{"formula": "H2O adsorbed on Mo(321) precovered with 7.2 Cl per nm²", "case": "1.11 nm² cell", "xc": "rev-vdW-DF2", "minimum bond length from adsorbed-species oxygen to surface molybdenum [angstrom]": 2.34, "longest oxygen-hydrogen bond length in the adsorbate [angstrom]": 1.00}